DFT results

Task: estimate the PW91 result for GeHf3O8 (space group P2/m) (remark: doubtful: it includes the strain energy of another functional's geometry).
Answer: ΔE relative to the Pmmm configuration 0.838 meV/atom

Task: estimate the HSE06 result for SnPb3SSe2Te (space group Fmm2) (remark: doubtful: it includes the strain energy of another functional's geometry).
Answer: ΔE relative to the Pmmm configuration 9.258 meV/atom

Q: What does PBEsol give for Sc3InN4 (space group C2/c)?
A: The ΔE relative to the Pmmm configuration is -5.830 meV/atom.

Q: What does SevenNet-0 (machine-learned potential) give for Ca6As2Cl3Br3 (space group P-4m2)?
A: The ΔE relative to the Pmmm configuration is -2.653 meV/atom.

Task: estimate the PBE0 result for ScIn2AlN4 (space group Pmm2) (remark: doubtful: it includes the strain energy of another functional's geometry).
Answer: ΔE relative to the Pmmm configuration -34.31 meV/atom

Task: estimate the HSE06 result for ZrGe2SiO8 (space group P2/m) (remark: doubtful: it includes the strain energy of another functional's geometry).
Answer: ΔE relative to the Pmmm configuration -25.63 meV/atom

Task: estimate the r2SCAN result for Fe2CoCu (space group I4/mmm) (remark: doubtful: it includes the strain energy of another functional's geometry).
Answer: ΔE relative to the Pmmm configuration -42.81 meV/atom

Task: estimate the WC result for Fe2PtPd (space group P4/mmm) (remark: doubtful: it includes the strain energy of another functional's geometry).
Answer: ΔE relative to the Pmmm configuration -1.874 meV/atom